Calculated properties

With LAK on r2SCAN geometries, we obtain for an O atom (bonded to 2 Ga and 1 Zn; 2.92 Å from the defect) at an O vacancy holding one H (charge -1; as H on metal; the missing O was bonded to 2 Ga and 1 Zn; nearest metals Ga at 1.2 Å, Ga at 1.7 Å, Zn at 2.7 Å, Ga at 3.5 Å and Zn at 3.6 Å) in amorphous Ga-Zn oxide (Ga:Zn = 1:1) (remark: such values missed their lab check; a learned potential made the glass; metals trap two of the electrons) a C_Q(¹⁷O) of 4.28 MHz.